Computed values

rhombohedral Li4BaBi2 [R-3m, #166]; r2SCAN; mh* (harmonic average over directions): 0.251 mₑ
Au2BrI [P42cm]; TASK; mh* (harmonic average over directions): 0.646 mₑ
Ti4N4SO [Cm]; r2SCAN; mh* (harmonic average over directions): 3.250 mₑ; highest Gamma-point phonon wavenumber of the calculated cell: 872.5 cm⁻¹
monoclinic Zn5S2SeTe2 [Cm, #8]; PBEsol (remark: doubtful); mh* (harmonic average over directions): 0.240 mₑ